Q: What does r2SCAN give for La2CoNiO6 (lanthanum cobalt nickel oxide) (R-3, #148)?
A: The lattice constant a is 5.477 angstrom, the c-axis lattice parameter is 13.10 angstrom, the theoretical density is 7.193 g/cc, the mean nearest-neighbour distance is 2.013 angstrom and the minimum distance between any two atoms is 1.896 angstrom.

Q: What does PBEsol give for the point defect Gd_Ti (6-fold site) in alpha-Ti3C2Si (1/24 substitution)?
A: The lattice constant a is 3.069 angstrom, the c-axis lattice parameter is 17.69 angstrom, the average distance from the impurity site to the 6 nearest atoms is 2.312 angstrom and the relative variation of the volume per atom is 2.375 %.